DFT results

[hybrid DFT (HSE06)] perovskite SrSnO₃ (space group Pnma): formation energy = -2.3 eV/atom
[DFT (r2SCAN)] Ca3Ag3AsSb2 (space group P-62m): formation energy = -0.8 eV/atom
[MACE-MPA-0 (machine-learned potential)] Nb₄Co₃Ni₃Al₂ (space group Pm): formation energy = -0.3 eV/atom
[DFT (r2SCAN)] Ir₂Cu₂S₃O₃ (space group Cm): formation energy = -0.5 eV/atom
[hybrid DFT (HSE06)] YPd₃Au₄ (space group I4/mmm) (remark: doubtful: it includes the strain energy of another functional's geometry): formation energy = -0.5 eV/atom
[MS-PBEl] ordered WTe₀.₇₅S₁.₂₅ (space group Pm) (remark: doubtful: it includes the strain energy of another functional's geometry): formation energy = -0.4 eV/atom
[SCAN] ordered KAuSe₀.₂₅S₁.₇₅ (space group Imm2) (remark: doubtful: it includes the strain energy of another functional's geometry): formation energy = -0.8 eV/atom
[GAM] AgBi₂S₃F (space group P2₁/m) (remark: doubtful: it includes the strain energy of another functional's geometry): formation energy = -0.6 eV/atom
[rVV10] Hf₃S₂Se₃Te (space group Cm), 2D sheet, 1 layer thick: formation energy = -1.2 eV/atom
[MACE-MPA-0 (machine-learned potential)] Ca2Ni (space group Pnma): formation energy = -0.1 eV/atom
[DFT (r2SCAN)] TaNiCu (space group P6̄m2): formation energy = -0.1 eV/atom
[SCAN] Fe4Si3Ge (space group Im-3m): formation energy = -0.3 eV/atom